Computed values

| formula | space group | system | functional | result |
|---|---|---|---|---|
| SiO2 | #1 | neutral oxygen monovacancy (site 3 of 8), in the oxygen-rich limit, using a cell of 24 atoms | DFT (PBEsol) | formation energy E_f 5.7 eV |
| NaBiSSe | R3m | (11-20) surface, 8.3 Å film | SevenNet-0 (machine-learned potential) | surface energy γ 0.3 J/m2 |